Computed values

[r²SCAN+U+rVV10] SrCoCl₄ (I4₁/a, No. 88): net spin moment = 0.0 μ_B/atom
[r2SCAN] MgZrZn (I4mm, No. 107): net spin moment = 0.2 μ_B/atom
[r²SCAN+U+rVV10] RbTlCo₂Br₈ (P-1, No. 2): net spin moment = 0.0 μ_B/atom
[r2SCAN] RhPd₂Pt (P6₃/mmc, No. 194): net spin moment = 0.0 μ_B/atom